Simulation summary

CaB<sub>2</sub>C<sub>6</sub> (Amm2) was studied in r²SCAN, static, by perturbation theory, where its powder average of the second-order non-linear coefficient d at zero frequency equals 392.25 pm/V and its maximum static SHG coefficient for parallel polarizations equals 616.63 pm/V.